Simulation summary

- CN (Pnnm): PET-OMat-S (machine-learned potential) volume 6.3 Å³/atom
- Ta3Pd (Cmmm): TM density of states within about 0.2 eV of the Fermi level 0.972 states/eV per atom, mean Fermi velocity 3.959 10⁵ m/s